Computed values

tetragonal As2 O1 Sr4 in I4/mmm by DFT-PBE -> theoretical band gap 1.23 eV
TiTa2Al9 in Fmmm, +1.5% biaxial strain in the (001) plane, other dimensions held by DFT-PBEsol -> theoretical band gap 0.00 eV
Hf3 S1 Se7 Zr1, 2D form by MS2 -> theoretical band gap 0.64 eV
tetragonal Ge1 Hf5 N8 in I-4, (001) biaxial strain, ε = -2% by DFT-PBE -> theoretical band gap 1.71 eV
HfO2 in P42/nmc, +1% biaxial strain in the (001) plane by mBJ -> theoretical band gap 6.12 eV; vs experiment: unstrained HfO2 (monoclinic, P21/c): band gap 5.7 eV
rock-salt germanium telluride by DFT (LDA) -> theoretical band gap 0.16 eV; vs experiment: GeTe (R3m): optical gap 0.8 eV (crystalline, approximate absorption edge, probably Burstein-shifted above the true gap)
hexagonal yttrium cadmium aluminum sulfide (Y3CdAlS7) in P63, (0001) biaxial strain, ε = -0.75% by PBE0@PBE -> theoretical band gap 3.93 eV
β-zirconium monosilicide in Cmcm, (010) biaxial strain, ε = -1.5% by DFT-PBE -> theoretical band gap 0.00 eV; vs experiment: unstrained ZrSi (B27, Pnma): band gap 0 eV (metallic, no gap)